A neutral Si vacancy in Ge11Si in R3 (48-atom cell) was studied in DFT (r2SCAN), where its mean outward shift of the defect site's first shell of neighbours equals -0.290 Å and its largest shift of a host atom equals 0.353 Å.
Within DFT (PBEsol), a neutral Mg vacancy in Mg2RhSi in P63/mmc (32-atom cell, from the pure elements) is found to have a defect formation energy of 1.0 eV.
Within r2SCAN-L, Zr2TiIn in P4/mmm is found to have a density of states within about 0.4 eV of the Fermi level of 1.135 states/eV per atom.
Ca5Ir3S4O8 in Amm2 was studied in SevenNet-l3i5 (machine-learned potential), where its energy of formation equals -1.5 eV per atom.